Within DFT-LDA, MoReP2Cl2 in P-6m2 is found to have a cell volume per atom of 16 Å³ per atom.